{"compound": "AsOYZn", "space_group": "#129", "method": "DD-RSH-CAM with spin-orbit coupling", "calculated Eg^dir − Eg (DD-RSH-CAM) [eV]": 0.00}
{"compound": "(010) OsTa₃W₂ surface", "space_group": "#65", "method": "the study of adsorption in HSE06 (starting from r²SCAN's structures)", "E_ads(O) from HSE06 [eV]": -2.153}
{"compound": "Be₁₇Ta₂", "space_group": "#166", "method": "r2SCAN", "modulus of rigidity (G) [GPa]": 169, "modulus of elasticity [GPa]": 367, "experimental value": "Young's modulus 310 GPa (266 K)"}
{"compound": "(112̄3) IrMn₃Zr₂ surface", "space_group": "#166", "method": "r2SCAN", "workfunction [eV]": 3.92}
{"compound": "(110) B2 BeCu surface", "method": "r2SCAN", "E_surf [J/m^2]": 1.96}
{"compound": "CuThSe", "space_group": "P4/nmm", "method": "r2SCAN", "density [g/cm3]": 9.05, "energy above the convex hull of competing phases [meV atom⁻¹]": 248, "atomization energy per atom [eV atom⁻¹]": 5.05, "electronic DOS g(EF) [per eV per atom]": 0.69}
{"compound": "AsBBa₃O₃", "space_group": "#194", "method": "first-order quasi-harmonic phonons in HSE06 (with r²SCAN's k-mesh correction)", "fraction of the positive contribution to thermal expansion canceled by modes with negative Grüneisen parameters at 300 K (HSE06) [%]": 0.00, "HSE06 a-axis CTE at 300 K [ppm/°C]": 9.3, "thermal expansion coefficient along the b axis at 300 K (HSE06) [ppm/°C]": 9.3, "c-axis CTE (HSE06, 300 K) [ppm/°C]": 25.1, "HSE06 minimum directional coefficient of thermal expansion α_min at 300 K [ppm/°C]": 9.3, "HSE06 maximum directional coefficient of thermal expansion at 300 K [ppm/°C]": 25.1}
{"compound": "stannite-type Cu₂HgSe₄Sn", "method": "r²SCAN+rVV10", "density [g/cm3]": 6.51, "energy above the convex hull of competing phases [meV atom⁻¹]": 6, "atomization energy per atom [eV atom⁻¹]": 3.23, "experimental value": "density 6.45 g/cm³ (tetragonal, experimental density)"}
{"compound": "cubic pyrochlore Ge₂O₇Y₂", "method": "r2SCAN", "density [g/cm3]": 5.91, "energy above the convex hull of competing phases [meV atom⁻¹]": -54, "atomization energy per atom [eV atom⁻¹]": 6.09}
{"compound": "(001) CrIr₂Zn surface", "space_group": "#123", "method": "r2SCAN", "workfunction [eV]": 4.19}
{"compound": "Tb2SiO4Se", "space_group": "Pbcm", "method": "r2SCAN", "density [g/cm3]": 7.16, "energy above the convex hull of competing phases [meV atom⁻¹]": -28}
{"compound": "(111) ReV₂W surface", "space_group": "#225", "method": "r2SCAN", "workfunction [eV]": 3.98}
{"compound": "tetragonal InTe", "space_group": "I4/mcm", "system": "(110) surface", "method": "RPBE", "E_surf [J/m^2]": 0.00}
{"compound": "Bi₃OSr₅", "space_group": "#140", "method": "HSE06", "calculated direct band gap [eV]": 0.13}
{"compound": "Zr8O3N", "space_group": "C2/m", "system": "(201) surface", "method": "r2SCAN", "workfunction [eV]": 3.50}
{"compound": "NbW", "space_group": "#65", "method": "RPBE", "remark": "+2.92 eV on another face", "DFT-RPBE ΔΔE_ads(C − O) [eV]": 2.63}